Calculated properties

Q: What does PBEsol on r²SCAN geometries give for Ir migration by the interstitial mechanism in Ti5Si3 (P63/mcm) (remark: not checked against measurements; a structure wasn't relaxed in its final electronic state)?
A: The migration barrier E_m (∥ [001]) is 0.40 eV, the migration barrier in all three dimensions is 2.58 eV and the highest saddle-point energy along the Ir diffusion path relative to bulk Ir is 1.00 eV.

Task: estimate the DD-r²SCAN result for a Si dopant on an As site next to the Ga vacancy in zinc-blende gallium(III) arsenide (F4̄3m, #216) (total spin moment of 1 μB in the -1 charge state and 0 μB in the -2 charge state) (remark: one charge is never the lowest (negative U); such values missed their lab check).
Answer: Franck–Condon energy E_FC in final charge state -1, from the ground-state geometry of initial charge state -2 0.09 eV, Huang–Rhys S of the final charge state -1 after a vertical transition at the geometry of charge state -2 6.5, effective phonon energy at charge -1, -1/-2 configuration coordinate 12 meV, Franck–Condon energy E_FC in final charge state -2, from the ground-state geometry of initial charge state -1 0.12 eV, Huang–Rhys S of the final charge state -2 after a vertical transition at the geometry of charge state -1 8.1 and effective phonon energy at charge -2, -1/-2 configuration coordinate 13 meV

Q: What does PBE0-D3(BJ)/SMD//B3LYP-D4 give for the cleavage of the Si–O bond in the Sn silicate model cluster Si(OH)₃-OSn(OH)₃ by aqueous H₃PO₄ (with 3 extra explicit water molecules and 1 M etchant, via an associative route) (remark: this method missed its lab check; in ωB97M-V/SMD it lies below a neighboring minimum, so is no barrier from that side; includes the metal's uptake of water; the metal may hold too few waters; forms with a further bridge, which can be much lower, were left out)?
A: The ΔG‡(TS2, H transfer) measured from the separated reactants at 25 °C is -10.0 kJ/mol and the ΔG‡ of TS4 (H transfer) measured from the separated reactants at 25 °C is 2.4 kJ/mol.

Task: estimate the r²SCAN+rVV10 result for the etch step (*Ge)2(*GeCl)GeCl + F(g) → (*Ge)2GeClF + *GeCl• (F• breaking the Ge-Ge dimer bond) on Ge(100)-(2×1), with one Cl on each dimer atom (1.28 nm² cell) (remark: this method missed its lab check on barriers; a barrierless path may exist; a lower path may exist; any barrier to the etchant's arrival is left out; its electronic state is in doubt; semilocal DFT tends to lower or remove radicals' barriers; the saddle covers only a later part of the step; the saddle covers only part of the step).
Answer: energy barrier for the back reaction 0.28 eV